Computed values

crystal; space group; case; functional; density of states N(E) averaged over approximately E_F ± 0.4 eV [states/eV per atom]
SrCu₃Si₂; P6₃/mmc, #194; As incorporated on the Si sublattice, 1 in every 12 substituted; LDA; 0.377
Pt3TeSSe4; P3m1; -; LDA; 0.277